Calculated properties

Sr2SbCl [I4_1/amd, No. 141] by r2SCAN with independent particles and G0W0's gap, at long wavelengths → long-wave birefringence by independent particles 0.080, long-wave refractive index by independent particles 2.33
MnAs2O6 [P-31m], (10-12) surface by r2SCAN+U → ionization potential 6.3 eV
B2 ScPt [Pm-3m] by GGA-PBEsol → net magnetic moment 0.0 μB per atom
CeIrGe3 [I4mm, No. 107] by r2SCAN meta-GGA → density 9.30 g/cm³, energy above competing phases -32 meV/atom, cohesive energy 5.28 eV/atom, states at Fermi level 0.28 per eV per atom
chalcopyrite AgGaSe2 [I-42d] by perturbation theory (r2SCAN) → electronic permittivity, as AMSET was given it 7.7
byströmite (magnesium antimonate) by Boltzmann equation in r2SCAN → share of the lattice thermal conductivity that is tunnelling between modes at 300 K by the Boltzmann equation in r2SCAN 1.03 %, ratio of the best direction's lattice thermal conductivity to the worst's at 300 K by the Boltzmann equation in r2SCAN 1.20, lattice thermal conductivity in its worst direction at 300 K by the Boltzmann equation in r2SCAN 27.52 W/(m K), mean width of the phonons, as a share of their frequency, at 300 K by the Boltzmann equation in r2SCAN 0.71 %, mean lattice thermal conductivity at 300 K by the Boltzmann equation in r2SCAN 29.33 W/(m K)
tr3-calcium disilicide, (10-11) facet by r2SCAN+rVV10 → surface energy 1.2 J/m²
MnNb2O6 [Pbcn] by r2SCAN+U → formation energy -2.9 eV per atom
Sn3Se3S [P2_1/m, No. 11] by r2SCAN+rVV10 → shear modulus 19 GPa, Young's modulus 47 GPa
Sc2ZrN3 [Immm, No. 71], (010) facet by GGA-PBEsol → work function 2.4 eV
Zn3Al2Te6 [C2, No. 5] by r2SCAN+rVV10 → shear modulus 23 GPa, Young's modulus 58 GPa
chalcopyrite CuGaS2 [I-42d] by B3LYP → theoretical least direct gap 2.18 eV, theoretical band gap with spin-orbit coupling 2.18 eV, density 4.13 g/cm³, energy above competing phases -92 meV/atom [experiment: band gap 2.38 eV (chalcopyrite, 298 K), band gap 2.33 eV, density 4.4 g/cm³ (gallite, calculated from lattice constants, X-ray cell)]
(NO2)PtF6 [Cmmm, No. 65] by HSE06 hybrid DFT → theoretical least direct gap 1.37 eV
CuHg2AlTe4 [I-4, No. 82], temperature: 300 by r2SCAN+rVV10 → lattice thermal conductivity in its best direction at 300 K by the Boltzmann equation in r2SCAN 1.20 W/(m K), mean lattice thermal conductivity with one isotope of each element at 300 K by the Boltzmann equation in r2SCAN 1.14 W/(m K), share of the heat-carrying phonons' scattering that is by four-phonon collisions at 300 K by the Boltzmann equation in r2SCAN 30.5 %, free path beyond which half of the heat is carried at 300 K by the Boltzmann equation in r2SCAN 79.0 nm, lattice thermal conductivity along a at 300 K by the Boltzmann equation in r2SCAN 1.10 W/(m K), lattice thermal conductivity along b at 300 K by the Boltzmann equation in r2SCAN 1.10 W/(m K)
Ga4V2O9 [P-3c1, No. 165] by r2SCAN+U → free path beyond which half of the heat is carried at 300 K by the Boltzmann equation in r2SCAN+U 22.1 nm, share of the heat-carrying phonons' scattering that is by four-phonon collisions at 300 K by the Boltzmann equation in r2SCAN+U 4.7 %, share of the lattice thermal conductivity in r2SCAN+U at 300 K that is left in grains of 50 nm 67.3 %
lithium chloride [P6_3mc, No. 186] by r2SCAN+rVV10 → net magnetic moment 0.0 μB per atom